When CuCdGaS3 in C2221 is calculated with DD-r2SCANH with spin-orbit coupling, the Eg^dir − Eg (DD-r2SCANH) is 0.00 eV.

When Ge₃AsP₂ in C2/m, #12 is calculated with DD-r2SCANH with spin-orbit coupling, the Eg^dir − Eg (DD-r2SCANH) is 0.15 eV.